Computed values

r2SCAN+rVV10 shifted to the HSE06 gap run on AmS2Cl2 (C2/m) finished: index of refraction n for 589 nm light = 1.58
HSE06 hybrid DFT run on CeTa2VO8 (C2/m) finished: magnitude of the largest V magnetic moment within atomic spheres = 1.54 Bohr magnetons, magnitude of the largest Ce magnetic moment within atomic spheres = 0.93 Bohr magnetons
r2SCAN+rVV10 run on RbHgPuTe3 (P21/m) finished: mercury electric field gradient (Vzz) = -11.6 ×10²¹ V/m², EFG asymmetry (Hg) = 0.93
r2SCAN meta-GGA run on Cu2HgSnSeS3 (Cm) finished: rms displacement of S along the a axis at 298 K = 0.106 angstrom, S rms displacement from equilibrium along b, ⟨u_b²⟩^(1/2), at 298 K = 0.108 angstrom, rms displacement of S along c at 298 K = 0.103 angstrom
r2SCAN meta-GGA run on PdPt2F9 (C2) finished: conduction-band effective mass = 1.70 m0
r2SCAN+rVV10 run on Ag2PbAuCl6 (P-1) finished: magnitude of CQ(Au) = 49.6 MHz, highest-frequency Au NQR line = 28.6 MHz
r2SCAN with HSE06 band edges run on Cu on top of CdZnTe2(001) (remark: this method failed a lab check: a barrier's change between two contacts on one III–V crystal; this method failed a lab check: a barrier's change between two nitrides or other such compounds on Si or Ge) finished: electron barrier height = 0.54 eV
r2SCAN with HSE06 band edges run on Mg3V2O8 (R-3m), Si on V's site, in the growth that favours it most (remark: further charges may be stable) finished: ΔEf(q = 0) with the Fermi energy at the VBM = 2.54 eV, ΔEf(q = -1) with the Fermi energy at the VBM = 3.91 eV
r2SCAN with HSE06 band edges run on BiTaO4 (Pnna), Cr_{Ta}, Δμ at the growth limit of lowest defect ΔHf finished: formation energy with the Fermi level at midgap = 1.00 eV
r2SCAN with spin–orbit coupling run on CrRuGa (I4mm) finished: magnetocrystalline anisotropy K = 0.55 MJ/m³, magnetic anisotropy energy (MAE) = 0.14 meV per magnetic atom
r2SCAN with spin–orbit coupling run on Rh4PdPt5 (P4/mmm) finished: m_orb(Pd) for M ∥ c = 0.029 Bohr magnetons, Pd orbital moment for magnetization along the a axis = 0.001 Bohr magnetons
r2SCAN meta-GGA run on LiBa2OsN4 (P21/m) finished: magnitude of CQ(Os) = 87.6 MHz, highest-frequency Os NQR line = 44.0 MHz